MACE-MPA-0 (machine-learned potential) predicts that Ba1 Ge3 Pd1 (I4mm) (at 0.5 GPa) (remark: without LO-TO splitting) has a highest-frequency Γ mode without LO–TO splitting of 185 cm^-1.

PET-MAD-S 1.6+D3(BJ) (machine-learned potential) predicts that Al1 Fr1 S2 (C2/c) (remark: without LO-TO splitting) has a highest-frequency Γ mode without LO–TO splitting of 510 cm^-1.

PET-MAD-S 1.6 (machine-learned potential) gives Al2 Ga3 In3 N8 (P3m1) (remark: without LO-TO splitting) a highest-frequency Γ mode without LO–TO splitting of 783 cm^-1.

PET-MAD-S 1.6 (machine-learned potential) gives Ag1 I6 In1 Na1 Y1 (R3) (remark: without LO-TO splitting) a highest-frequency Γ mode without LO–TO splitting of 160 cm^-1.

MACE-MPA-0 (machine-learned potential) predicts that Cu8 Pd1 Pt1 (P4/m) (on the lattice of Ir8PdPt) (remark: without LO-TO splitting) has a highest-frequency Γ mode without LO–TO splitting of 156 cm^-1.

PBEsol+D3(BJ) gives Ba2 Be1 N2 (I4/mmm) (+1.5% uniaxial strain along [100]) (remark: without LO-TO splitting) a highest-frequency Γ mode without LO–TO splitting of 1207 cm^-1.

HSE12s gives BaZrCo2 (P4/mmm) (remark: doubtful; without LO-TO splitting) a highest-frequency Γ mode without LO–TO splitting of 188 cm^-1.

PBEsol gives Ca2 O8 Pb3 (C2/m) (at 15 GPa) (remark: without LO-TO splitting) a highest-frequency Γ mode without LO–TO splitting of 613 cm^-1.